We ran r²SCAN+rVV10 on Si2H6 on partially silylated alpha-cristobalite SiO2(101) with 2.4 OSiMe3 and 2.4 OH per nm² (coverage 0.61 per nm², intact) (remark: not checked against measurements; one of several forms of this termination) and found that its binding energy to the surface (negative if bound) is -0.38 eV.